Simulation summary

1. intermediate complex in the ligand exchange RuCl4 + BH3 → RuHCl3 + BH2Cl in the gas phase, spin multiplicity 1, containing both the breaking and the forming bonds: ωB97X-D3(BJ) r_Ru–Cl (bond cleaved in the reaction) 2.64 Å, Mayer bond order (MBO) of the Ru–Cl bond cleaved during the reaction 0.29, r_B–H (bond cleaved in the reaction) 1.40 Å, Mayer bond order (MBO) of the B–H bond cleaved during the reaction 0.49, Ru-H bond distance (bond that forms during the reaction) 1.67 Å, Mayer bond order of the Ru–H bond formed in the reaction 0.42
2. gas-phase ion-pair formation e⁻ + CoH(chd) → Co(chd)⁺ + H⁻ + e⁻, chd: 1,3-cyclohexadiene: ωB97M-V//ωB97X-D3(BJ) (remark: not checked against measurements) reaction threshold energy from thermochemistry at 0 K 8.02 eV
3. gas-phase dissociative electron attachment e⁻ + AlMe2(NEt2) → AlMe(NEt2)⁻ + CH3: B2GP-PLYP-D3(BJ)//ωB97X-D3(BJ) (remark: not checked against measurements) reaction threshold energy from thermochemistry at 0 K 2.56 eV
4. gaseous AlCl(NMe3), name: chloro(trimethylamine)aluminium: ωB97M-V without VV10//ωB97X-D3(BJ) (remark: not checked against measurements) average static electronic dipole polarizability 15.7 Å^3